DFT results

PET-OMat-S (machine-learned potential) gives monoclinic Ni<sub>8</sub>GeSi<sub>7</sub> (Pm) a G<sub>H</sub> of 59.53 GPa and a Young's modulus (Voigt–Reuss–Hill average) of 158.9 GPa.

GFN1-xTB (tight binding) gives trigonal MoWSSe<sub>3</sub> (P3m1) (under +4.5% shear between [1-100] and [11-20]) a calculated E<sub>g</sub>^dir of 1.514 eV.

PET-OMAD-S (machine-learned potential) gives LiGaSe2 (R3m) a lowest optical-branch frequency at the BZ center (negative for an imaginary mode) of 52.70 cm⁻¹.

DFT (PBEsol) gives tetragonal FeCaO<sub>2</sub> (P4/mmm) a longitudinal sound speed in the polycrystalline material of 7.165 km s⁻¹, a transverse wave speed c<sub>T</sub> in a polycrystalline solid of 4.244 km s⁻¹ and a θ<sub>D</sub> from elastic constants of 623.2 K.

MACE-MPA-0 (machine-learned potential) predicts that tetragonal Al<sub>2</sub>CoRu (P4/mmm) (under +2.25% shear between [110] and [001]) (remark: without LO-TO splitting) has a top zone-centre optical mode of 358 cm⁻¹.

DFT (LDA) predicts that monoclinic MoSnTe<sub>4</sub> (P2<sub>1</sub>/m) (3 GPa) has an electronic density of states near the Fermi level (within about 0.4 eV) of 0.591 states/eV per atom.

SevenNet-0+D3(BJ) (machine-learned potential) gives HfZr3S2Se6 (Pm) a lowest optical-branch frequency at the BZ center (negative for an imaginary mode) of 24.18 cm⁻¹.

optB88-vdW predicts that gamma-V<sub>2</sub>LiO<sub>5</sub> has a maximum site-projected spin moment of 0.847 Bohr magnetons.